Computed values

ScMgCu4Sn2 [P4/mmm] by r²SCAN => average net Bader charge per Sc atom 1.47 e, average net Bader charge per Mg atom 1.60 e, average net Bader charge per Cu atom -0.58 e, average net Bader charge per Sn atom -0.38 e
orthorhombic MgNi5P3 [Cmcm] by r²SCAN => average net Bader charge per Mg atom 1.68 e, average net Bader charge per Ni atom 0.05 e, average net Bader charge per P atom -0.64 e